Computed values

Q: What does r²SCAN give for SrY2IrO6 (P21/c)?
A: The energy offset ΔE to the next same-spin valence band is 0.00 eV.